r²SCAN+U, without spin-orbit coupling, averaged at 300 K, over all directions predicts that Co<sub>7</sub>InNb<sub>8</sub>O<sub>48</sub>Sr<sub>16</sub> [Fm-3m] has an average hole effective mass of 6.52 m_0.

r²SCAN predicts that potassium indium sulfide (KIn<sub>5</sub>S<sub>8</sub>) [C2/m] has a shear modulus μ of 19 GPa and an elastic modulus of 49 GPa.

r²SCAN predicts that Ba6Ge2O [P21/c] has a magnetization M of 0.00 μB/atom.

r²SCAN predicts that interstitial Ar in Hf5Ge4 [Pnma] has a single-atom argon binding energy in the host of -7.47 eV, a change in cell volume induced by one extra argon atom of 21.9 Å3 and a change in the cell's net magnetic moment due to a single argon interstitial of 0.00 μ_B.